First-principles data

r2SCAN shifted to the HSE06 gap gives monoclinic AsPSnZn (Cc, no. 9) a static index of refraction (electronic only) of 3.32, a high-frequency dielectric constant of 11.0, a real part of the complex refractive index at 589 nm of 3.98, a birefringence Δn at long wavelengths of 0.063, a refractive-index anisotropy at 589 nm of 0.143 and a lowest photon energy with direct absorption coefficient α$_{dir}$ ≥ 1 μm⁻¹ of 1.24 eV.
r2SCAN+rVV10 shifted to the HSE06 gap predicts that rhombohedral Br$_6$KLi$_2$Np (R3, no. 146) has a static index of refraction (electronic only) of 1.76, a high-frequency dielectric constant of 3.10, a real part of the complex refractive index at 589 nm of 1.79, a birefringence Δn at long wavelengths of 0.003, a refractive-index anisotropy at 589 nm of 0.006 and an Abbe value of 38.
r2SCAN+U+rVV10 shifted to the HSE06 gap gives triclinic F$_{12}$MnP$_2$ (P$\bar{1}$, no. 2) a static index of refraction (electronic only) of 1.42, a high-frequency dielectric constant of 2.01, a real part of the complex refractive index at 589 nm of 1.42, a birefringence Δn at long wavelengths of 0.002, a refractive-index anisotropy at 589 nm of 0.002 and an Abbe value of 120.
r2SCAN+rVV10 shifted to the HSE06 gap predicts that trigonal AgCl$_6$RbTe (P312, no. 149) has a static index of refraction (electronic only) of 1.92, a high-frequency dielectric constant of 3.67, a real part of the complex refractive index at 589 nm of 2.00, a birefringence Δn at long wavelengths of 0.047, a refractive-index anisotropy at 589 nm of 0.064 and an Abbe value of 15.